When a freestanding (100)-oriented monoclinic ZrO2 (P21/c) thin film with a thickness of 6 cation layers (2 HCl adsorbed on each surface per 28 Å² cell) is calculated with PBEsol on r2SCAN+rVV10 geometries (remark: not checked against measurements), the surface energy per unit area (mean of both faces, relative to the crystal and free HCl at 0 K) is -0.21 J/m2, the relative energy (references: bulk monoclinic P21/c and free HCl, 0 K) is -61.4 meV per cation and the [E(slab + n HCl) − E(bare slab) − n E(HCl)]/n is -1.564 eV.
We ran DD-RSH-CAM on substitutional Mg on the Ge site (Mg_Ge) in zincblende GeSi and found that its highest stable charge q is 0.00 e and its lower limit of the stable charge states is -2 e.
When the gas-phase reaction Ru(cod)(CO)3 → Ru(CO)3 + cod (cod: 1,5-cyclooctadiene) is calculated with PBE0-D3(BJ) (remark: not checked against measurements), the ΔH_rxn at 298 K is 242.7 kJ/mol and the reaction entropy ΔS at T = 298 K and p = 1 bar is 208 J/(mol K).
We ran HSE06 hybrid DFT on 1T-PtSe2 (monolayer, free-standing), defect: Cu adatom and found that its highest accessible stable charge state q is 1 e and its lower limit of the stable charge-state range is -1 e.